DFT results

We ran MACE-MPA-0 (machine-learned potential) on HfNb2MnP2 (Pmn21) and found that its volume is 15.1 Å³ per atom.